Calculated properties

two-step thermal ALD of Ru on Ru(10-11) with a Ru(ethylbenzene)(1,3-CHD) half-cycle followed by the HCOOH half-cycle, doses: 10 Pa for 2 s then 100 Pa for 10 s, with 5 s purges, PhEt: ethylbenzene, chd: 1,3-cyclohexadiene
functional: a mean-field microkinetic model on optB88-vdW//rev-vdW-DF2 (worse than guessing on published processes)
remark: this model missed its lab check; the model has no sink for the precursor's carbon, so any that stays limits growth
bottom of the ALD process temperature window, scan of 50–400 °C: 375 °C

amorphous indium gallium oxide with an atomic In:Ga ratio of 2:1, O atom (bonded to 3 In and 1 Ga; 3.86 Å from the defect) at an O vacancy (charge 0; the missing O was bonded to 2 In and 1 Ga; nearest metals In at 1.7 Å, Ga at 1.9 Å, In at 2.4 Å, In at 3.4 Å and In at 3.4 Å)
functional: r²SCAN
remark: such values missed their lab check; a learned potential made the glass; it may ionize in a larger cell
¹⁷O quadrupole coupling C_Q (eQV_zz/h): -2.06 MHz
electric field gradient asymmetry parameter: 0.19

rutile TiO2 in P42/mnm, Ir on Ti's site, charge +3, spin 1, about D2h symmetry, nucleus: Ti with 6 O at 1.84 to 2.10 Å, 3.08 Å from the atom with the most spin, mean of 2 alike
functional: HSE
remark: not checked against measurements; the ground state is unsure
e²qQ/h of ⁴⁷Ti: 12.5 MHz
asymmetry parameter η: 0.15

vacant Al site close to the coherent, pseudomorphic Al0.25Ga0.75N/GaN(0001) interface, distance 4.2 Å into the Al0.25Ga0.75N from interface 1, Ga-face GaN(0001) against Al0.25Ga0.75N, site coordinated by 4 N
functional: TASK
remark: one site in one model; one charge is only metastable; the defect moves or rebonds away from this site; the same calculation in HSE06 missed its lab check
defect transition level (+4/+3) above E_V of GaN: -0.45 eV
defect transition level (+2/0) above E_V of GaN: -0.08 eV